formula	case	method	remark	energy of substitution [eV]
chalcopyrite AlCuS2	substitutional molybdenum impurity at the copper site (MoCu), 1 in 8	LDA	doubtful: it includes the strain energy of another functional's geometry	4.1